First-principles data

Si(100)-(2×1), with one Cl on each dimer atom, one impact of a neutral 5 eV F atom, incident along the normal, on a line that passes 1.91 Å from Si 1.2 Å below the top and 0.14 Å from Si 2.5 Å below the top, slab at 0 K, depths below the host's highest atom, negative above it by r2SCAN molecular dynamics (remark: the total energy wasn't well conserved; one trajectory, not a mean) => ΔPE at 50.4 fs -2.31 eV, ΔPE at 57.8 fs -1.78 eV, ΔPE at 68.1 fs 2.20 eV, ΔPE at 137.7 fs 2.96 eV, ΔPE at 179.2 fs 1.41 eV, ΔPE at 262.7 fs 0.57 eV